Simulation summary

We ran PBEsol on Ba3MoO6 in C2/m and found that its hole mass (harmonic mean over directions) is 1.773 m_e, its shear modulus (Hill average) is 21.70 GPa, its Young's modulus (Hill average) is 60.64 GPa, its Poisson's ratio (Hill average) is 0.397 and its longitudinal speed of sound in a polycrystal is 4.570 km/s.
We ran PBEsol+DMFT on the (101) surface of PdAgSn4 in P4/mmm (7.6 Å film) and found that its calculated band gap is 0.00 eV.
We ran PBEsol on As at the S position (As<sub>S</sub>) in tetragonal HfS<sub>2</sub> in I4<sub>1</sub>/amd (1 in every 16 substituted) (remark: doubtful) and found that its substitution energy is 2.74 eV.
We ran HSEsol on the (11-20) facet of Hf<sub>2</sub>CSe MAX phase (5.1 Å thick) (remark: doubtful: it includes the strain energy of another functional's geometry) and found that its surface energy is 2.45 J/m².
We ran r²SCAN on SrCaSe2S2 in Pnc2 and found that its energy of formation is -1.55 eV per atom.
We ran HSE06 on a neutral Au-on-Zr antisite (Au<sub>Zr</sub>) in monoclinic MgZrAu<sub>6</sub> in C2/m (32 atoms per supercell) and found that its density of states within about 0.4 eV of the Fermi level is 0.303 states/eV per atom.
We ran HISS on the (10-11) facet of rhombohedral Fe<sub>2</sub>Sb<sub>3</sub> in R-3c (7.8 Å thick) and found that its calculated band gap is 0.00 eV.
When orthorhombic Ca<sub>2</sub>Nb<sub>2</sub>SnGe in Cmcm is calculated with HSE06, the calculated band gap is 0.00 eV.
When a neutral Se vacancy (V<sub>Se</sub>) (site 3 of 6) in trigonal Ga<sub>8</sub>TeSe<sub>6</sub>S in P3m1 (48-atom supercell, elemental reference states) is calculated with r²SCAN+D3(BJ)-ATM (remark: doubtful: it includes the strain energy of another functional's geometry), the defect formation energy is 3.31 eV.
We ran HSE06 on a neutral In-on-Sb antisite (In<sub>Sb</sub>) (4-fold site) in tetragonal Ca<sub>2</sub>Pd<sub>4</sub>InSb<sub>3</sub> in P-4m2 (30 atoms per supercell) and found that its density of states within about 0.4 eV of the Fermi level is 0.399 states/eV per atom.
When the (010) facet of monoclinic Hf<sub>2</sub>NbVN<sub>4</sub> in Cm (7.8 Å thick) is calculated with HSE06, the density of states within about 0.2 eV of the Fermi level is 0.237 states/eV per atom.
When Ag at the Zn position (Ag<sub>Zn</sub>) in stannite-type Cu<sub>2</sub>ZnSnS<sub>4</sub> (1 in every 4 substituted) is calculated with r²SCAN, the substitution energy is 1.63 eV.
We ran r²SCAN on rhombohedral CaIn<sub>2</sub>PbBr<sub>6</sub> in R3 and found that its mean electron mass is 1.16 electron masses.
When monoclinic SbGaS<sub>2</sub>Te in Cc is calculated with LDA, the calculated band gap is 1.04 eV.
When tetragonal Ca<sub>3</sub>PBrCl<sub>2</sub> in P4/mmm is calculated with r²SCAN, the mean electron mass is 0.42 electron masses.
We ran r²SCAN on the (001) surface of ZrTaW2C4 in P21/m (9.0 Å film) and found that its density of states within about 0.2 eV of the Fermi level is 0.398 states/eV per atom.
We ran HSE12s on the (10-11) facet of rhombohedral VMo<sub>6</sub> in R-3m (11.2 Å thick) and found that its work function is 3.94 eV.
When monoclinic Hg<sub>2</sub>Zn<sub>3</sub>S<sub>3</sub>Te<sub>2</sub> in Cm is calculated with r²SCAN, the volume is 25.5 Å³ per atom.
We ran r²SCAN+rVV10 on a neutral Cu-on-Co antisite (Cu<sub>Co</sub>) in tetragonal CuCo<sub>2</sub>Te<sub>4</sub> in I4<sub>1</sub>/amd (28 atoms per supercell) and found that its density of states within about 0.4 eV of the Fermi level is 0.420 states/eV per atom.
When a neutral Se-on-As antisite (Se<sub>As</sub>) in rhombohedral Sc<sub>8</sub>As<sub>3</sub>Te<sub>3</sub>Se in R-3m (30-atom supercell, elemental reference states) is calculated with r²SCAN, the defect formation energy is -0.23 eV.
When the (100) facet of monoclinic Y<sub>2</sub>Sc<sub>5</sub>N<sub>7</sub> in C2/m (10.2 Å thick) is calculated with PBEsol, the electron affinity is 2.48 eV.
When Pb at the Al position (Pb<sub>Al</sub>) (site 5 of 8) in monoclinic Al<sub>8</sub>As<sub>7</sub>Sb in Cm (1 in every 16 substituted) is calculated with PBEsol (remark: doubtful: it relaxed to a cell whose proportions differ from the given one's by over 8%), the calculated widest gap near the Fermi level is 0.278 eV and the calculated gap between filled and empty levels is 0.000 eV.
We ran LC-ωPBE on LiCa2NTe in P4/mmm and found that its calculated widest gap near the Fermi level is 6.215 eV and its calculated gap between filled and empty levels is 6.215 eV.
We ran HISS on a neutral Hf vacancy (V<sub>Hf</sub>) (next to 4 Se and 2 Te) in monoclinic HfSeTe in Cm (27 atoms per supercell) and found that its density of states within about 0.4 eV of the Fermi level is 0.298 states/eV per atom.